Calculated properties

compound & symmetry & method & electrons per atom (filled shells, Zn 3d) & band centre from the Fermi level (filled shells, Zn 3d) [eV] \\
\hline
BaLaZn$_2$ & P4/mmm, No. 123 & r2SCAN meta-GGA & 10 & -7.19 \\